- self-diffusion along the symmetric tilt grain boundary of hcp Ti (boundary plane (10-12), tilt axis [1-210]): PBEsol (remark: the same calculation in r2SCAN missed its lab check) Ti SIA migration energy along [1-210] 0.19 eV, Ti SIA migration energy along [10-1-1] 0.43 eV